r²SCAN with semicore states predicts that an In atom (bonded to 5 O at 2.04 to 2.27 Å) in a-InGaZnO4 model prepared by cooling at 270 K/ps (melt-quench model no. 8, without defects) (remark: such values missed their lab check, which had only other elements; a learned potential made the glass) has a nuclear quadrupole interaction constant C_Q(¹¹⁵In) of -299 MHz.

HSE06 on r²SCAN geometries gives an In atom (bonded to 5 O; to 6 O without the defect; 2.49 Å from the defect) at an O vacancy (charge 0; the missing O was bonded to 2 In, 1 Ga and 1 Zn; nearest metals In at 1.7 Å, Zn at 1.9 Å, In at 2.5 Å, Ga at 2.6 Å and Zn at 3.5 Å) in amorphous InGaZnO_x (In/Ga/Zn molar ratio 4/2/3) (remark: such values missed their lab check, which had only other elements; a learned potential made the glass; it may ionize in a larger cell) a nuclear quadrupole interaction constant C_Q(¹¹⁵In) of -224 MHz.

LAK on r²SCAN geometries gives an In atom (bonded to 5 O at 2.02 to 2.17 Å) in amorphous InGaZnO_x (In/Ga/Zn molar ratio 2/1/1) (melt-quench model no. 2, without defects) (remark: such values missed their lab check, which had only other elements; a learned potential made the glass) a nuclear quadrupole interaction constant C_Q(¹¹⁵In) of -258 MHz.

HSE06 on r²SCAN geometries predicts that an In atom (bonded to 6 O; 2.65 Å from the defect) at interstitial H (charge -1; as a hydroxyl; nearest metals In at 2.6 Å, Ga at 2.8 Å, Ga at 2.8 Å, In at 2.9 Å and Ga at 3.0 Å) in In-Ga-O in the amorphous phase (In:Ga at. ratio 3:1) (remark: such values missed their lab check, which had only other elements; a learned potential made the glass; it may ionize in a larger cell; metals trap two of the electrons, and in HSE06 such forms are almost never as stable as charge +1; the sign means little, as η is near 1) has a nuclear quadrupole interaction constant C_Q(¹¹⁵In) of -108 MHz.

r2SCAN predicts that an In atom (bonded to 5 O at 2.05 to 2.31 Å) in amorphous InGaZnO_x (In/Ga/Zn molar ratio 3/1/2) (melt-quench model no. 5, without defects) (remark: such values missed their lab check, which had only other elements; a learned potential made the glass) has a nuclear quadrupole interaction constant C_Q(¹¹⁵In) of -278 MHz and a quadrupolar asymmetry parameter ηQ of 0.20.

r2SCAN predicts that an In atom (bonded to 6 O; 3.04 Å from the defect) at interstitial H (charge -1; as H on metal; nearest metals Zn at 1.6 Å, In at 1.8 Å, In at 3.0 Å, Ga at 3.2 Å and In at 3.2 Å) in amorphous In-Ga-Zn oxide (In:Ga:Zn = 4:1:1) (remark: such values missed their lab check, which had only other elements; a learned potential made the glass; usually not the lowest form at this charge) has a nuclear quadrupole interaction constant C_Q(¹¹⁵In) of 108 MHz and a quadrupolar asymmetry parameter ηQ of 0.35.

r²SCAN with semicore states predicts that an In atom (bonded to 5 O at 2.04 to 2.22 Å) in non-crystalline In2O3 (melt-quench model no. 2, without defects) (remark: such values missed their lab check, which had only other elements; a learned potential made the glass) has a nuclear quadrupole interaction constant C_Q(¹¹⁵In) of -204 MHz.

r2SCAN predicts that an In atom (bonded to 5 O; 2.56 Å from the defect) at interstitial H (charge +1; as a hydroxyl; nearest metals Zn at 2.3 Å, Ga at 2.5 Å, Zn at 2.5 Å, In at 2.6 Å and Zn at 2.9 Å) in amorphous In-Ga-Zn oxide (In:Ga:Zn = 1:1:4) (remark: such values missed their lab check, which had only other elements; a learned potential made the glass; includes a lasting rearrangement of the glass) has a nuclear quadrupole interaction constant C_Q(¹¹⁵In) of 95 MHz and a quadrupolar asymmetry parameter ηQ of 0.61.